DFT results

compound	space group	method	remark	result
AlInCu2Se4	#82	r²SCAN	signs depend on the cell's orientation	e14 -0.10 C/m²; e15 0.02 C/m²; e31 0.00 C/m²; e36 -0.13 C/m²
TiGa2O5	#4	r²SCAN	signs depend on the cell's orientation	e14 0.05 C/m²; e16 0.09 C/m²; e21 -0.59 C/m²; e22 -0.18 C/m²; e23 0.41 C/m²; e25 -0.41 C/m²
P2Te2O9	Cc	r²SCAN	signs depend on the cell's orientation	e31 -0.17 C/m²; e32 -0.32 C/m²; e33 0.35 C/m²; e35 -0.18 C/m²
Ga2Se3	#109	r2SCAN+rVV10 and r2SCAN	signs depend on the cell's orientation	e15 -0.08 C/m²; e31 -0.10 C/m²; e33 0.02 C/m²
CrAlGa2O6	#146	r2SCAN+U and HSE06	signs depend on the cell's orientation	e11 -0.01 C/m²; e14 -0.04 C/m²; e15 -0.47 C/m²; e22 -0.23 C/m²; e31 -0.40 C/m²; e33 0.26 C/m²
TaAg3Te4	#215	r2SCAN+rVV10 and r2SCAN	signs depend on the cell's orientation	e14 -0.11 C/m²
TaSnScO6	#102	r²SCAN	signs depend on the cell's orientation	e15 0.23 C/m²; e31 0.42 C/m²; e33 0.11 C/m²
ordered MoTe0.5Se1.5	#156	r2SCAN+rVV10 and r2SCAN	signs depend on the cell's orientation	e15 -0.03 C/m²; e22 0.04 C/m²; e31 -0.02 C/m²; e33 -0.16 C/m²